r2SCAN gives the Re-Rh compound Re3Rh [P63/mmc] a second-largest principal plasma energy ħω_p as a fraction of the largest of 0.74, a flat-surface solar absorptance of 38 %, a T_vis (daylight, 200 nm thick film) of 0.00 %, a plasmonic quality factor −ε1/ε2 at 555 nm of 0.00, a reflectance (555 nm) of 52 % and a variation of reflectance R with polarisation at 555 nm of 2 points.
r2SCAN predicts that scandium gallium arsenide (Sc2GaAs) [Cmcm] has a second-largest principal plasma energy ħω_p as a fraction of the largest of 0.91, a flat-surface solar absorptance of 54 %, a T_vis (daylight, 200 nm thick film) of 0.00 %, a plasmonic quality factor −ε1/ε2 at 555 nm of 0.00, a reflectance (555 nm) of 46 % and a variation of reflectance R with polarisation at 555 nm of 14 points.
r2SCAN gives copper silicide (Cu5Si2) [Cmcm] a second-largest principal plasma energy ħω_p as a fraction of the largest of 0.95, a flat-surface solar absorptance of 21 %, a T_vis (daylight, 200 nm thick film) of 0.00 %, a plasmonic quality factor −ε1/ε2 at 555 nm of 1.59, a reflectance (555 nm) of 68 % and a variation of reflectance R with polarisation at 555 nm of 36 points.
r2SCAN predicts that thorium silicide (Th3Si2) [P4/mbm] has a second-largest principal plasma energy ħω_p as a fraction of the largest of 1, a flat-surface solar absorptance of 36 %, a T_vis (daylight, 10 nm thick film) of 19.3 %, a plasmonic quality factor −ε1/ε2 at 555 nm of 0.36, a reflectance (555 nm) of 62 % and a variation of reflectance R with polarisation at 555 nm of 0 points.
r2SCAN+rVV10 predicts that the Sr-Zn-Ga compound Sr3ZnGa [Cmcm] has a second-largest principal plasma energy ħω_p as a fraction of the largest of 0.88, a flat-surface solar absorptance of 36 %, a T_vis (daylight, 10 nm thick film) of 43 %, a plasmonic quality factor −ε1/ε2 at 633 nm of 0.77, a reflectance (633 nm) of 64 % and a variation of reflectance R with polarisation at 633 nm of 4 points.
r2SCAN predicts that AlB2-type NbB2 has a second-largest principal plasma energy ħω_p as a fraction of the largest of 0.96, a flat-surface solar absorptance of 25 %, a T_vis (daylight, 10 nm thick film) of 23 %, a plasmonic quality factor −ε1/ε2 at 250 nm of 0.00, a reflectance (250 nm) of 40 % and a variation of reflectance R with polarisation at 250 nm of 6 points.
r2SCAN predicts that the Nb-W compound Nb3W5 [Im-3m] has a second-largest principal plasma energy ħω_p as a fraction of the largest of 1, a flat-surface solar absorptance of 35 %, a T_vis (daylight, 200 nm thick film) of 0.00 %, a plasmonic quality factor −ε1/ε2 at 555 nm of 0.00, a reflectance (555 nm) of 54 % and a variation of reflectance R with polarisation at 555 nm of 0 points.